Formula & Space group & Theory & Result \\
\hline
CrFeCu$_{2}$S$_{4}$ & I$\bar{4}$2m, #121 & DFT (r2SCAN) & enthalpy of formation -0.5 eV per atom \\
LiF·H$_{2}$O & P2, #3 & r2SCAN+rVV10 & theoretical density 1.91 g/cm3; energy relative to competing phases 57 meV per atom; crystal binding energy relative to isolated atoms 3.87 eV per atom \\
NaGaB2O5 & Cc & DFT (r2SCAN) & elastic shear modulus 12 GPa; modulus of elasticity in tension 32 GPa \\
Mn$_{2}$BiNaO$_{6}$ & R3, #146 & r2SCAN+U & enthalpy of formation -1.7 eV per atom \\